Computed values

optB88-vdW gives Ga2Al3InTe3Se3 (Cm, no. 8) (remark: doubtful: it includes the strain energy of another functional's geometry) an energy of mixing from InGa5Te3Se3 and InAl5Te3Se3 in the Cm structure of -6.433 meV/atom.
rev-vdW-DF2 gives Ga3Al2InTe3Se3 (Cm, no. 8) an energy of mixing from InGa5Te3Se3 and InAl5Te3Se3 in the Cm structure of -18.31 meV/atom.